We ran transition-state theory on HSE06-D3(BJ)//r2SCAN+rVV10 with a CCSD(T) cluster correction on the etch step (*N)2(*NH)SiF + HF(g) + NH3(g) → (*N)2SiF2···*NH2 + NH3(g) (HF adding across the Si-N back bond (to *NH), with NH3 as the proton's relay) on β-Si3N4(0001) with 6.0 F and 6.0 NH per nm² (1.50 nm² cell) (remark: r2SCAN+rVV10 missed its lab check on barriers; the products lie above the transition state) and found that its log10 of the rate constant of crossing the barrier in s⁻¹ (from the adsorbed state, 25 °C) is -10.5, its log10 of the rate constant of crossing the barrier in s⁻¹ (from the adsorbed state, 250 °C) is -1.3 and its log10 of the rate constant of crossing the barrier in s⁻¹ (from the adsorbed state, 600 °C) is 3.6.
When the etch step (*Si)3SiF + H2O(g) + H2O(g) → (*Si)3Si(OH) + HF(g) + H2O(g) (H2O replacing F, with a second H2O as the proton's relay) on Si(111), with one F on each top Si atom (1.15 nm² cell) is calculated with transition-state theory on r2SCAN+rVV10 (remark: this method missed its lab check on barriers; the products lie above the transition state), the log10 of the rate constant of crossing the barrier in s⁻¹ (from the adsorbed state, 25 °C) is 8.1, the log10 of the rate constant of crossing the barrier in s⁻¹ (from the adsorbed state, 250 °C) is 10.2 and the log10 of the rate constant of crossing the barrier in s⁻¹ (from the adsorbed state, 600 °C) is 11.3.
We ran transition-state theory on ωB97M-V//r2SCAN+rVV10 on the ligand transfer F* + AlCl(CH3)2 → CH3* + AlFCl(CH3), which hands CH3 to a top Hf atom (originally bonded to 6 F) on HfF4(100) slab (A = 1.52 nm² per surface cell) (remark: r2SCAN+rVV10 missed its lab check on barriers; a higher saddle may lie on the way; a lower path may exist; the barrier may be largely the molecule's release from another site; the products lie above the transition state) and found that its log10 of the rate constant of crossing the barrier in s⁻¹ (from the adsorbed state, 150 °C) is -2.6, its log10 of the rate constant of crossing the barrier in s⁻¹ (from the adsorbed state, 250 °C) is 0.2 and its log10 of the rate constant of crossing the barrier in s⁻¹ (from the adsorbed state, 350 °C) is 2.1.
We ran transition-state theory on r2SCAN+rVV10 on the reaction CH3* + H* → CH4(g) (recombinative desorption) at two neighbouring top atoms (Si-CH3 and Ge-H) on otherwise H-passivated Si(111) surface (lateral cell area of 1.15 nm²) (remark: this method missed its lab check on barriers; a state with two lone dangling bonds may have a lower, spin-polarized form) and found that its log10 of the rate constant of crossing the barrier in s⁻¹ (400 °C) is -7.2, its log10 of the rate constant of crossing the barrier in s⁻¹ (600 °C) is -2.5, its log10 of the rate constant of crossing the barrier in s⁻¹ (800 °C) is 0.5 and its log10 of the rate constant of crossing the barrier in s⁻¹ (1000 °C) is 2.5.
When the reaction (O)2Al(OiPr)* + H2O → (O)2Al(OH)* + iPrOH (co-reactant's ligand exchange; following O-H* + AlMe2(OiPr) → O-AlMe(OiPr)* + CH4 and then O-H* + O-AlMe(OiPr)* → (O)2Al(OiPr)* + CH4; the grafted Al is bonded to one Al, two O and one OH of the surface) on hydroxylated alpha-Al2O3 (0001) surface with 15.3 bridging OH groups per square nanometre (lateral cell area of 1.37 nm²) is calculated with transition-state theory on ωB97M-V//r2SCAN+rVV10 (remark: r2SCAN+rVV10 missed its lab check on barriers; the products lie above the transition state), the log10 of the rate constant of crossing the barrier in s⁻¹ (from the adsorbed state, 300 °C) is 8.0 and the log10 of the rate constant of crossing the barrier in s⁻¹ (from the adsorbed state, 400 °C) is 8.8.
When the reaction O-H* + SiMeCl3 → O-SiMeCl2* + HCl (first ligand exchange) on α-cristobalite SiO2(101) surface with 4.9 single silanol groups/nm² (lateral cell size 1.63 nm²) is calculated with transition-state theory on r2SCAN+rVV10 (remark: this method missed its lab check on barriers), the log10 of the rate constant of crossing the barrier in s⁻¹ (from the adsorbed state, 300 °C) is 4.1 and the log10 of the rate constant of crossing the barrier in s⁻¹ (from the adsorbed state, 400 °C) is 5.2.
We ran transition-state theory on r2SCAN+rVV10 on the reaction CH3* + H* → CH4(g) (recombinative desorption) at two neighbouring top atoms (Ga-CH3 and Ga-H) on otherwise H-covered GaN(0001), with one In atom in the nearest like top site that isn't bonded to the site (H on three top atoms in four, 1.05 nm² cell) (remark: this method missed its lab check on barriers) and found that its log10 of the rate constant of crossing the barrier in s⁻¹ (700 °C) is 0.0, its log10 of the rate constant of crossing the barrier in s⁻¹ (900 °C) is 2.2 and its log10 of the rate constant of crossing the barrier in s⁻¹ (1100 °C) is 3.8.
We ran transition-state theory on HSE06-D3(BJ)//r2SCAN+rVV10 on the reaction Cl* + H* → HCl(g) (recombinative desorption) at neighbouring atoms of two dimers in one row (Si-Cl and Si-H) on otherwise hydrogen-passivated Si(001)(2×1) with one gallium atom incorporated as the first atom's intradimer neighbour (no hydrogen adsorbed on gallium, 2.36 nm^2 supercell) (remark: r2SCAN+rVV10 missed its lab check on barriers; a lower path may exist; the products lie above the transition state) and found that its log10 of the rate constant of crossing the barrier in s⁻¹ (400 °C) is -7.8, its log10 of the rate constant of crossing the barrier in s⁻¹ (600 °C) is -2.8, its log10 of the rate constant of crossing the barrier in s⁻¹ (800 °C) is 0.3 and its log10 of the rate constant of crossing the barrier in s⁻¹ (1000 °C) is 2.4.
When the reaction H* + H* → H2(g) (recombinative desorption) at two neighbouring atoms of a step's edge (Si-H and Si-H) on hydrogen-terminated 4H-SiC (000-1) with bilayer-height steps (lateral cell area of 2.62 nm²) is calculated with transition-state theory on r2SCAN+rVV10 (remark: this method missed its lab check on barriers; a spin crossing wasn't calculated), the log10 of the rate constant of crossing the barrier in s⁻¹ (1100 °C) is 3.2, the log10 of the rate constant of crossing the barrier in s⁻¹ (1350 °C) is 5.0 and the log10 of the rate constant of crossing the barrier in s⁻¹ (1600 °C) is 6.3.
When the reaction GeH4(g) → GeH3* + H* (dissociative adsorption) at the two atoms of one dimer (bare Si and bare Si) on clean Si(001)-(2×1) with a single subsurface Sn dopant atom just under the site (lateral cell area of 2.36 nm²) is calculated with transition-state theory on HSE06-D3(BJ)//r2SCAN+rVV10 (remark: r2SCAN+rVV10 missed its lab check on barriers), the log10 of the rate constant of crossing the barrier in s⁻¹ (from the adsorbed state, 800 °C) is 10.9 and the log10 of the rate constant of crossing the barrier in s⁻¹ (from the adsorbed state, 1000 °C) is 11.1.
We ran transition-state theory on r2SCAN+rVV10 on the reaction OMe* → H2C=O* + H* (ligand's decomposition on a metal; following MeOH → OMe* + H) on pristine Ru(0001) surface (lateral cell area of 1.01 nm²) and found that its log10 of the rate constant of crossing the barrier in s⁻¹ (100 °C) is 5.1, its log10 of the rate constant of crossing the barrier in s⁻¹ (200 °C) is 6.7, its log10 of the rate constant of crossing the barrier in s⁻¹ (300 °C) is 7.8 and its log10 of the rate constant of crossing the barrier in s⁻¹ (400 °C) is 8.5.
We ran transition-state theory on ωB97M-V//r2SCAN+rVV10 on the reaction O-H* + Ti(OiPr)4 → O-Ti(OiPr)3* + iPrOH (first ligand exchange) on hydroxylated monoclinic HfO2(001), with 7.6 bridging OH per nm² (1.06 nm² cell) (remark: r2SCAN+rVV10 missed its lab check on barriers; a lower path may exist; crowded by its periodic images) and found that its log10 of the rate constant of crossing the barrier in s⁻¹ (from the adsorbed state, 100 °C) is 8.2, its log10 of the rate constant of crossing the barrier in s⁻¹ (from the adsorbed state, 200 °C) is 9.2, its log10 of the rate constant of crossing the barrier in s⁻¹ (from the adsorbed state, 300 °C) is 9.8 and its log10 of the rate constant of crossing the barrier in s⁻¹ (from the adsorbed state, 400 °C) is 10.3.
We ran transition-state theory on ωB97M-V//r2SCAN+rVV10 on the reaction SiH2Cl* → SiH* + HCl(g) (elimination from an adsorbed fragment; the group's Cl leaves with one of its own H atoms) at two bonded surface atoms (Ge-SiH2Cl and Ge-H) on otherwise H-passivated Ge(110) surface (lateral cell area of 1.36 nm²) (remark: not checked against measurements; the products lie above the transition state) and found that its log10 of the rate constant of crossing the barrier in s⁻¹ (300 °C) is -14.1, its log10 of the rate constant of crossing the barrier in s⁻¹ (400 °C) is -10.0 and its log10 of the rate constant of crossing the barrier in s⁻¹ (500 °C) is -7.0.
When the reaction SiH2Cl* → SiH2* + Cl* (decomposition of an adsorbed fragment; the group's Cl moves to a surface Si atom that is three or more bonds from its site, and its Si atom bonds to a surface Si atom that is two bonds from its site) at the two atoms of one dimer (Si-SiH2Cl and Si-Cl) on otherwise clean 2×1-reconstructed Si(001) with one P atom at the closest like top site that shares no bond with the site (lateral cell area of 2.36 nm²) is calculated with transition-state theory on r2SCAN+rVV10 (remark: this method missed its lab check on barriers; a state with two lone dangling bonds may have a lower, spin-polarized form), the log10 of the rate constant of crossing the barrier in s⁻¹ (from the start of the path, 400 °C) is 7.6, the log10 of the rate constant of crossing the barrier in s⁻¹ (from the start of the path, 600 °C) is 8.6, the log10 of the rate constant of crossing the barrier in s⁻¹ (from the start of the path, 800 °C) is 9.2 and the log10 of the rate constant of crossing the barrier in s⁻¹ (from the start of the path, 1000 °C) is 9.7.
When the reaction SiH2Cl2(g) → SiHCl2* + H* (dissociative adsorption) at the two atoms of one dimer (bare Si and bare Si) on clean Si(001)-(2×1) with a single subsurface As dopant atom just under the site (lateral cell area of 2.36 nm²) is calculated with transition-state theory on r2SCAN+rVV10 (remark: this method missed its lab check on barriers), the log10 of the rate constant of crossing the barrier in s⁻¹ (from the adsorbed state, 800 °C) is 10.9 and the log10 of the rate constant of crossing the barrier in s⁻¹ (from the adsorbed state, 1000 °C) is 11.1.
We ran transition-state theory on rev-vdW-DF2//r2SCAN+rVV10 on the reaction AsH3(g) → AsH2* + H* (dissociative adsorption) at the two atoms of one dimer (bare Si and bare Si) on adsorbate-free Si0.75Ge0.25(001)-(2×1) (lateral cell area of 2.41 nm²) (remark: r2SCAN+rVV10 missed its lab check on barriers; one random arrangement of the alloy) and found that its log10 of the rate constant of crossing the barrier in s⁻¹ (from the adsorbed state, 800 °C) is 10.1 and its log10 of the rate constant of crossing the barrier in s⁻¹ (from the adsorbed state, 1000 °C) is 10.5.
We ran transition-state theory on RPBE//r2SCAN+rVV10 on the etch step *TiF + *F → TiF2(g) (the Ti is an adatom, and takes F from the terrace) on Ti(0001) whose terrace holds 7.6 F atoms per nm² (A = 1.19 nm² per surface cell) (remark: not checked against measurements; its electronic state is in doubt; r2SCAN+rVV10's magnetism here may be an artefact; the initial surface has a lower form; the products lie above the transition state) and found that its log10 of the rate constant of crossing the barrier in s⁻¹ (25 °C) is 6.4, its log10 of the rate constant of crossing the barrier in s⁻¹ (250 °C) is 9.3 and its log10 of the rate constant of crossing the barrier in s⁻¹ (600 °C) is 10.9.
We ran transition-state theory on ωB97M-V//r2SCAN+rVV10 on the reaction O-GaEt2* + H2O → O-GaEt(OH)* + C2H6 (co-reactant's ligand exchange; following O-H* + GaEt3 → O-GaEt2* + C2H6; the grafted Ga is bonded to two O of the surface) on a-InGaZnO4 surface, OH coverage 6.9 nm⁻² (lateral cell area of 1.16 nm²) (remark: r2SCAN+rVV10 missed its lab check on barriers; a lower path may exist; one patch of a glass that a learned potential made; other bonds change too) and found that its log10 of the rate constant of crossing the barrier in s⁻¹ (from the adsorbed state, 100 °C) is -6.0, its log10 of the rate constant of crossing the barrier in s⁻¹ (from the adsorbed state, 200 °C) is -2.0, its log10 of the rate constant of crossing the barrier in s⁻¹ (from the adsorbed state, 300 °C) is 0.5 and its log10 of the rate constant of crossing the barrier in s⁻¹ (from the adsorbed state, 400 °C) is 2.3.
When the reaction Mg(C5H5)2(g) + H* → MgC5H5* + C5H6(g) (exchange with a surface group; the molecule's C atom bonds to the surface group's H atom, and the rest of the molecule stays on the surface) at a surface N adatom on 2×2-reconstructed In0.25Ga0.75N(0001) surface with N adatoms and H coverage (lateral cell area of 1.11 nm²) is calculated with transition-state theory on rev-vdW-DF2//r2SCAN+rVV10 (remark: not checked against measurements; one random arrangement of the alloy; the products lie above the transition state), the log10 of the rate constant of crossing the barrier in s⁻¹ (from the adsorbed state, 700 °C) is 4.6, the log10 of the rate constant of crossing the barrier in s⁻¹ (from the adsorbed state, 900 °C) is 6.0 and the log10 of the rate constant of crossing the barrier in s⁻¹ (from the adsorbed state, 1100 °C) is 7.1.
We ran transition-state theory on r2SCAN+rVV10 on the reaction GaCl3(g) → GaCl2* + Cl* (dissociative adsorption; GaCl2 goes to the P atom and Cl to the In atom) at the two atoms of one dimer (bare In and bare P) on clean InP(001)-(2×4) in the mixed-dimer model (lateral cell area of 2.77 nm²) (remark: this method missed its lab check on barriers; the saddle may be that of another motion) and found that its log10 of the rate constant of crossing the barrier in s⁻¹ (from the adsorbed state, 400 °C) is 9.8, its log10 of the rate constant of crossing the barrier in s⁻¹ (from the adsorbed state, 550 °C) is 10.4 and its log10 of the rate constant of crossing the barrier in s⁻¹ (from the adsorbed state, 700 °C) is 10.8.
When the reaction O-H* + Hf(NMe2)4 → O-Hf(NMe2)3* + HNMe2 (first ligand exchange) on hydroxyl-covered (0001) face of hexagonal La2O3 with an areal density of 10.0 OH nm⁻² (lateral cell area of 1.20 nm²) is calculated with transition-state theory on ωB97M-V//r2SCAN+rVV10 (remark: r2SCAN+rVV10 missed its lab check on barriers; the products lie above the transition state), the log10 of the rate constant of crossing the barrier in s⁻¹ (from the adsorbed state, 100 °C) is 7.1, the log10 of the rate constant of crossing the barrier in s⁻¹ (from the adsorbed state, 200 °C) is 8.2, the log10 of the rate constant of crossing the barrier in s⁻¹ (from the adsorbed state, 300 °C) is 8.9 and the log10 of the rate constant of crossing the barrier in s⁻¹ (from the adsorbed state, 400 °C) is 9.4.
We ran transition-state theory on r2SCAN+rVV10 on the reaction H* + H* → H2(g) (recombinative desorption) at neighbouring atoms of two dimers in one row (Ge-H and Ge-H) on H-covered Ge(001)-2×1, with one B atom as the first atom's partner in its dimer (no H on B, 2.56 nm² cell) (remark: this method missed its lab check on barriers) and found that its log10 of the rate constant of crossing the barrier in s⁻¹ (300 °C) is -0.2, its log10 of the rate constant of crossing the barrier in s⁻¹ (400 °C) is 1.8 and its log10 of the rate constant of crossing the barrier in s⁻¹ (500 °C) is 3.3.